H transfer from adsorbed SiHF₃ to the Mo/Si-terminated tetragonal MoSi₂(110) surface to give SiF₃* and H* by harmonic transition-state theory on rev-vdW-DF2 (remark: this method missed its lab check on barriers; it probably has a faster way to split; DFT didn't follow the whole path; an earlier saddle may be higher) => base-10 logarithm of the forward reaction rate constant in s⁻¹ at 200 °C 3.0, base-10 logarithm of the forward reaction rate constant in s⁻¹ at 300 °C 4.7, base-10 logarithm of the forward reaction rate constant in s⁻¹ at 400 °C 5.9, log10 kb (s⁻¹ per site, unit coverages) at 300 °C 2.8, log10 of the reactive uptake coefficient per gas-surface collision at T = 300 °C -2.0
reaction AlF* + H* → Al* + HF* on Al/Ir-terminated IrAl(110) by harmonic transition-state theory on r2SCAN+rVV10//rev-vdW-DF2 (remark: the same calculation in rev-vdW-DF2 missed its lab check on barriers; no saddle was found on the path) => lg(kf/s⁻¹) at 200 °C, site-normalised, unit coverages -17.8, lg(kf/s⁻¹) at 300 °C, site-normalised, unit coverages -12.3, lg(kf/s⁻¹) at 400 °C, site-normalised, unit coverages -8.5
the reaction H2O* + I* → HI* + OH* on Al-terminated θ-CuAl2(001) by harmonic transition-state theory on RPBE//rev-vdW-DF2 => lg(kf/s⁻¹) at 200 °C, site-normalised, unit coverages 4.9, lg(kf/s⁻¹) at 300 °C, site-normalised, unit coverages 6.2, lg(kf/s⁻¹) at 400 °C, site-normalised, unit coverages 7.1, log10 kb (s⁻¹ per site, unit coverages) at 300 °C 9.7
the reaction Ru(CH2CHCHCH2)(PhEt)* + O* → Ru(PhEt)* + CH2CHCHCH2O* on Ru(0001), PhEt: ethylbenzene by harmonic transition-state theory on rev-vdW-DF2 (remark: this method missed its lab check on barriers; only an estimate, as no saddle converged) => lg(kf/s⁻¹) at 200 °C, site-normalised, unit coverages -7.1, lg(kf/s⁻¹) at 300 °C, site-normalised, unit coverages -3.6, lg(kf/s⁻¹) at 400 °C, site-normalised, unit coverages -1.1, log10 kb (s⁻¹ per site, unit coverages) at 300 °C -1.6